gaseous Y(OH)(OEt)2, name: diethoxo(hydroxo)yttrium; binary-encounter-Bethe (BEB) theory on G0W0 levels//ωB97X-D3(BJ) (remark: not checked against measurements); total electron-impact ionization cross section at 10 eV: 0.0680 Å²; total electron-impact ionization cross section at 12 eV: 1.04 Å²; total electron-impact ionization cross section at 15 eV: 3.31 Å²; total electron-impact ionization cross section at 20 eV: 8.16 Å²; total electron-impact ionization cross section at 30 eV: 15.0 Å²; total electron-impact ionization cross section at 50 eV: 21.1 Å²